First-principles data

Task: estimate the rVV10 result for Br5 C7 N1 (Pc, no. 7) (remark: without LO-TO splitting).
Answer: ω$_{max}$(Γ) 2171 cm^-1

Q: What does SevenNet-0 (machine-learned potential) give for Co10 Nb1 W1 (P312, no. 149) (remark: without LO-TO splitting)?
A: The ω$_{max}$(Γ) is 261 cm^-1.

Q: What does MACE-MPA-0 (machine-learned potential) give for Lu2TaN3O (Immm) (remark: without LO-TO splitting)?
A: The ω$_{max}$(Γ) is 839 cm^-1.

Q: What does rVV10 give for C4H8I4Sn (P-421c) (at 1.5 GPa) (remark: without LO-TO splitting)?
A: The ω$_{max}$(Γ) is 3095 cm^-1.

Q: What does MACE-MPA-0 (machine-learned potential) give for Al6 Co8 Ge1 In1 (Fmmm, no. 69) (remark: without LO-TO splitting)?
A: The ω$_{max}$(Γ) is 351 cm^-1.

Task: estimate the DFT-r2SCAN result for La2FeIr4Sn3 (P-4m2) (remark: without LO-TO splitting).
Answer: ω$_{max}$(Γ) 223 cm^-1

Q: What does MACE-MPA-0 (machine-learned potential) give for La1 Mg5 Sr4 (P4/mmm, no. 123) (remark: without LO-TO splitting)?
A: The ω$_{max}$(Γ) is 173 cm^-1.

Task: estimate the r²SCAN+D3(BJ) result for C$_{18}$H$_{14}$O$_{2}$S$_{2}$ (P$\bar{1}$, no. 2) (under an applied pressure of 1 GPa) (remark: without LO-TO splitting).
Answer: ω$_{max}$(Γ) 3213 cm^-1

Q: What does SevenNet-0 (machine-learned potential) give for silver bifluoride (AgHF$_{2}$) (P6$_{3}$/mmc, no. 194) (remark: without LO-TO splitting)?
A: The ω$_{max}$(Γ) is 1527 cm^-1.

Q: What does DFT-r2SCAN give for Cs3NaPd2H4 (Amm2) (remark: without LO-TO splitting)?
A: The ω$_{max}$(Γ) is 1714 cm^-1.

Task: estimate the MACE-MPA-0 (machine-learned potential) result for PtFeNi4 (Pmmm) (remark: without LO-TO splitting).
Answer: ω$_{max}$(Γ) 244 cm^-1

Task: estimate the PET-MAD-S 1.6 (machine-learned potential) result for Ag1 H1 Ra1 S1 (P4/nmm, no. 129) (remark: without LO-TO splitting).
Answer: ω$_{max}$(Γ) 880 cm^-1